| Compound | Case | Method | Remark | Result |
|---|---|---|---|---|
| H_i in a-In-Ga-Zn-O (In:Ga:Zn = 10:1:1) | simulation cell of 177 atoms, sample ID 5 | HSE06 (relaxed in HSE06) + transition-state theory with r2SCAN prefactors | a learned potential made the glass; the activation energy is too high, to judge by measurements | common logarithm of the defect's diffusion coefficient in cm² s⁻¹, charge state +1, 100 °C -18.6; common logarithm of the defect's diffusion coefficient in cm² s⁻¹, charge state +1, 200 °C -14.9; common logarithm of the defect's diffusion coefficient in cm² s⁻¹, charge state +1, 300 °C -12.5; common logarithm of the defect's diffusion coefficient in cm² s⁻¹, charge state +1, 400 °C -10.8 |
| hydrogen interstitial defect in a-Sn-Zn-O, Sn/Zn = 1/2 | simulation cell of 154 atoms, sample ID 3 | HSE06 + transition-state theory with r2SCAN prefactors | a learned potential made the glass; the activation energy is too high, to judge by measurements on In-Ga-Zn oxides | log10 D_eff [cm²/s] (T = 100 °C, E_F = CBM, trapping at q = -1) -17.3; log10 D_eff [cm²/s] (T = 200 °C, E_F = CBM, trapping at q = -1) -13.9; log10 D_eff [cm²/s] (T = 300 °C, E_F = CBM, trapping at q = -1) -11.7; log10 D_eff [cm²/s] (T = 400 °C, E_F = CBM, trapping at q = -1) -10.2 |
| H_i in a-In-Ga-Zn-O (In:Ga:Zn = 1:2:1) | mean across samples | r2SCAN + transition-state theory | a learned potential made the glass; the activation energy is too high, to judge by measurements | common logarithm of the defect's diffusion coefficient in cm² s⁻¹, charge state +1, 100 °C -18.0; common logarithm of the defect's diffusion coefficient in cm² s⁻¹, charge state +1, 200 °C -14.5; common logarithm of the defect's diffusion coefficient in cm² s⁻¹, charge state +1, 300 °C -12.2; common logarithm of the defect's diffusion coefficient in cm² s⁻¹, charge state +1, 400 °C -10.7 |
| hydrogen interstitial defect in a-In-Ti-O, In/Ti = 5/1 | mean across samples | DD-PBE0 + transition-state theory with r2SCAN prefactors | a learned potential made the glass; the activation energy is too high, to judge by measurements on In-Ga-Zn oxides | common logarithm of the defect's diffusion coefficient in cm² s⁻¹, charge state +1, 100 °C -18.4; common logarithm of the defect's diffusion coefficient in cm² s⁻¹, charge state +1, 200 °C -14.8; common logarithm of the defect's diffusion coefficient in cm² s⁻¹, charge state +1, 300 °C -12.4; common logarithm of the defect's diffusion coefficient in cm² s⁻¹, charge state +1, 400 °C -10.7 |
| hydrogen interstitial defect in a-Sn-Zn-O, Sn/Zn = 1/1 | simulation cell of 155 atoms, sample ID 3 | DD-PBE0 + transition-state theory with r2SCAN prefactors | a learned potential made the glass; the activation energy is too high, to judge by measurements on In-Ga-Zn oxides | log10 D_eff [cm²/s] (T = 100 °C, E_F = CBM, trapping at q = -1) -17.0; log10 D_eff [cm²/s] (T = 200 °C, E_F = CBM, trapping at q = -1) -13.6; log10 D_eff [cm²/s] (T = 300 °C, E_F = CBM, trapping at q = -1) -11.5; log10 D_eff [cm²/s] (T = 400 °C, E_F = CBM, trapping at q = -1) -10.1 |
| H_i in amorphous InGaZnO4 with a low mass density of 4.75 g/cm³ | simulation cell of 168 atoms, sample ID 2 | r2SCAN + transition-state theory | a learned potential made the glass; the activation energy is too high, to judge by measurements | common logarithm of the defect's diffusion coefficient in cm² s⁻¹, charge state +1, 100 °C -21.4 |
| H_i in a-In-Ga-Zn-O (In:Ga:Zn = 2:2:1) | simulation cell of 168 atoms, sample ID 6 | r2SCAN + transition-state theory | a learned potential made the glass; the activation energy is too high, to judge by measurements; corrected for the glass's own relaxation | common logarithm of the defect's diffusion coefficient in cm² s⁻¹, charge state +1, 100 °C -16.5; common logarithm of the defect's diffusion coefficient in cm² s⁻¹, charge state +1, 200 °C -13.5; common logarithm of the defect's diffusion coefficient in cm² s⁻¹, charge state +1, 300 °C -11.5; common logarithm of the defect's diffusion coefficient in cm² s⁻¹, charge state +1, 400 °C -10.1 |
| an O vacancy in amorphous In-Zn oxide (In:Zn = 1:2) | 156-atom sample no. 5 | DD-PBE0 + transition-state theory with r2SCAN prefactors | a learned potential made the glass; not checked against measurements; corrected for the glass's own relaxation | log10 D_eff [cm²/s] (T = 200 °C, E_F = CBM, trapping at q = 0) -15.7; log10 D_eff [cm²/s] (T = 400 °C, E_F = CBM, trapping at q = 0) -11.0 |
| O-site vacancy in 3:1 In:Ga amorphous oxide (cation atomic ratio) | simulation cell of 180 atoms, sample ID 2 | HISS + transition-state theory with r2SCAN prefactors | a learned potential made the glass; not checked against measurements | common logarithm of the defect's diffusion coefficient in cm² s⁻¹, charge state +2, 100 °C -26.7; common logarithm of the defect's diffusion coefficient in cm² s⁻¹, charge state +2, 200 °C -21.1; common logarithm of the defect's diffusion coefficient in cm² s⁻¹, charge state +2, 300 °C -17.4; common logarithm of the defect's diffusion coefficient in cm² s⁻¹, charge state +2, 400 °C -14.8 |
| hydrogen interstitial defect in a-In-W-O, In/W = 5/1 | simulation cell of 165 atoms, sample ID 6 | DD-PBE0 + transition-state theory with r2SCAN prefactors | a learned potential made the glass; the activation energy is too high, to judge by measurements on In-Ga-Zn oxides | common logarithm of the defect's diffusion coefficient in cm² s⁻¹, charge state +1, 100 °C -20.0; common logarithm of the defect's diffusion coefficient in cm² s⁻¹, charge state +1, 200 °C -15.7; common logarithm of the defect's diffusion coefficient in cm² s⁻¹, charge state +1, 300 °C -13.0; common logarithm of the defect's diffusion coefficient in cm² s⁻¹, charge state +1, 400 °C -11.0 |
| oxygen vacancy in amorphous In–Ga–Zn–O (In:Ga:Zn = 5:1:6) | simulation cell of 162 atoms, sample ID 2 | HSE06 (relaxed in HSE06) + transition-state theory with r2SCAN prefactors | a learned potential made the glass; not checked against measurements; corrected for the glass's own relaxation | log10 D_eff [cm²/s] (T = 200 °C, E_F = CBM, trapping at q = 0) -15.8; log10 D_eff [cm²/s] (T = 300 °C, E_F = CBM, trapping at q = 0) -13.1 |
| hydrogen interstitial defect in a-In-Sn-O, In/Sn = 5/1 | simulation cell of 155 atoms, sample ID 2 | HISS + transition-state theory with r2SCAN prefactors | a learned potential made the glass; the activation energy is too high, to judge by measurements on In-Ga-Zn oxides | common logarithm of the defect's diffusion coefficient in cm² s⁻¹, charge state +1, 100 °C -20.8; common logarithm of the defect's diffusion coefficient in cm² s⁻¹, charge state +1, 200 °C -16.8; common logarithm of the defect's diffusion coefficient in cm² s⁻¹, charge state +1, 300 °C -14.2; common logarithm of the defect's diffusion coefficient in cm² s⁻¹, charge state +1, 400 °C -12.4 |
| interstitial H in amorphous In-Ga-Zn oxide (In:Ga:Zn = 3:1:2) | mean over samples | HSE06 (relaxed in HSE06) + transition-state theory with r2SCAN prefactors | a learned potential made the glass; the activation energy is too high, to judge by measurements | log10 D_eff [cm²/s] (T = 100 °C, E_F = CBM, trapping at q = -1) -17.5; log10 D_eff [cm²/s] (T = 200 °C, E_F = CBM, trapping at q = -1) -14.1 |
| H_i in a-In-Ga-Zn-O (In:Ga:Zn = 2:1:3) | simulation cell of 162 atoms, sample ID 7 | HSE06 (relaxed in HSE06) + transition-state theory with r2SCAN prefactors | a learned potential made the glass; the activation energy is too high, to judge by measurements | common logarithm of the defect's diffusion coefficient in cm² s⁻¹, charge state +1, 100 °C -17.1; common logarithm of the defect's diffusion coefficient in cm² s⁻¹, charge state +1, 200 °C -13.9; common logarithm of the defect's diffusion coefficient in cm² s⁻¹, charge state +1, 300 °C -11.8; common logarithm of the defect's diffusion coefficient in cm² s⁻¹, charge state +1, 400 °C -10.3 |
| hydrogen interstitial defect in a-Ga-Zn-O, Ga/Zn = 1/1 | simulation cell of 162 atoms, sample ID 7 | DD-PBE0 + transition-state theory with r2SCAN prefactors | a learned potential made the glass; the activation energy is too high, to judge by measurements | common logarithm of the defect's diffusion coefficient in cm² s⁻¹, charge state +1, 100 °C -17.5; common logarithm of the defect's diffusion coefficient in cm² s⁻¹, charge state +1, 200 °C -14.2; common logarithm of the defect's diffusion coefficient in cm² s⁻¹, charge state +1, 300 °C -12.1; common logarithm of the defect's diffusion coefficient in cm² s⁻¹, charge state +1, 400 °C -10.6 |
| H_i in a-In-Ga-Zn-O (In:Ga:Zn = 2:1:1) | mean across samples | r2SCAN + transition-state theory | a learned potential made the glass; the activation energy is too high, to judge by measurements | log10 D_eff [cm²/s] (T = 100 °C, E_F = CBM, trapping at q = -1) -17.8 |
| H interstitial in amorphous SnO2 | simulation cell of 156 atoms, sample ID 3 | HISS + transition-state theory with r2SCAN prefactors | a learned potential made the glass; the activation energy is too high, to judge by measurements on In-Ga-Zn oxides | common logarithm of the defect's diffusion coefficient in cm² s⁻¹, charge state +1, 100 °C -18.6; common logarithm of the defect's diffusion coefficient in cm² s⁻¹, charge state +1, 200 °C -15.2; common logarithm of the defect's diffusion coefficient in cm² s⁻¹, charge state +1, 300 °C -13.0; common logarithm of the defect's diffusion coefficient in cm² s⁻¹, charge state +1, 400 °C -11.5 |
| O-site vacancy in 5:1 Ga:Zn amorphous oxide (cation atomic ratio) | simulation cell of 174 atoms, sample ID 4 | HISS + transition-state theory with r2SCAN prefactors | a learned potential made the glass; not checked against measurements; corrected for the glass's own relaxation | common logarithm of the defect's diffusion coefficient in cm² s⁻¹, charge state +2, 100 °C -27.2; common logarithm of the defect's diffusion coefficient in cm² s⁻¹, charge state +2, 200 °C -21.6; common logarithm of the defect's diffusion coefficient in cm² s⁻¹, charge state +2, 300 °C -18.0; common logarithm of the defect's diffusion coefficient in cm² s⁻¹, charge state +2, 400 °C -15.4 |
| interstitial H in amorphous Ga-Zn oxide (Ga:Zn = 2:1) | mean over samples | HSE06 (relaxed in HSE06) + transition-state theory with r2SCAN prefactors | a learned potential made the glass; the activation energy is too high, to judge by measurements | log10 D_eff [cm²/s] (T = 100 °C, E_F = CBM, trapping at q = -1) -18.8 |
| hydrogen interstitial defect in a-In-Mg-O, In/Mg = 5/1 | simulation cell of 145 atoms, sample ID 2 | r2SCAN + transition-state theory | a learned potential made the glass; the activation energy is too high, to judge by measurements on In-Ga-Zn oxides | common logarithm of the defect's diffusion coefficient in cm² s⁻¹, charge state +1, 100 °C -20.8; common logarithm of the defect's diffusion coefficient in cm² s⁻¹, charge state +1, 200 °C -16.6; common logarithm of the defect's diffusion coefficient in cm² s⁻¹, charge state +1, 300 °C -13.9; common logarithm of the defect's diffusion coefficient in cm² s⁻¹, charge state +1, 400 °C -11.9 |
| interstitial H in amorphous In-Ga oxide (In:Ga = 1:5) | 180-atom sample no. 3 | DD-PBE0 + transition-state theory with r2SCAN prefactors | a learned potential made the glass; the activation energy is too high, to judge by measurements | common logarithm of the defect's diffusion coefficient in cm² s⁻¹, charge state +1, 100 °C -22.1; common logarithm of the defect's diffusion coefficient in cm² s⁻¹, charge state +1, 200 °C -17.7; common logarithm of the defect's diffusion coefficient in cm² s⁻¹, charge state +1, 300 °C -14.8 |
| H_i in a-In-W-Zn-O (In:W:Zn = 3:1:2) | simulation cell of 155 atoms, sample ID 2 | HSE06 (relaxed in HSE06) + transition-state theory with r2SCAN prefactors | a learned potential made the glass; the activation energy is too high, to judge by measurements on In-Ga-Zn oxides | common logarithm of the defect's diffusion coefficient in cm² s⁻¹, charge state +1, 100 °C -15.7; common logarithm of the defect's diffusion coefficient in cm² s⁻¹, charge state +1, 200 °C -12.8; common logarithm of the defect's diffusion coefficient in cm² s⁻¹, charge state +1, 300 °C -10.9; common logarithm of the defect's diffusion coefficient in cm² s⁻¹, charge state +1, 400 °C -9.6 |
| O-site vacancy in 1:3 In:Zn amorphous oxide (cation atomic ratio) | simulation cell of 153 atoms, sample ID 5 | HISS + transition-state theory with r2SCAN prefactors | a learned potential made the glass; not checked against measurements | common logarithm of the defect's diffusion coefficient in cm² s⁻¹, charge state +2, 100 °C -20.4; common logarithm of the defect's diffusion coefficient in cm² s⁻¹, charge state +2, 200 °C -16.0; common logarithm of the defect's diffusion coefficient in cm² s⁻¹, charge state +2, 300 °C -13.2; common logarithm of the defect's diffusion coefficient in cm² s⁻¹, charge state +2, 400 °C -11.2 |
| interstitial H in amorphous In-Ga-Zn oxide (In:Ga:Zn = 2:1:2) | 161-atom sample no. 5 | DD-PBE0 + transition-state theory with r2SCAN prefactors | a learned potential made the glass; the activation energy is too high, to judge by measurements | common logarithm of the defect's diffusion coefficient in cm² s⁻¹, charge state +1, 100 °C -20.0; common logarithm of the defect's diffusion coefficient in cm² s⁻¹, charge state +1, 200 °C -16.1; common logarithm of the defect's diffusion coefficient in cm² s⁻¹, charge state +1, 300 °C -13.5 |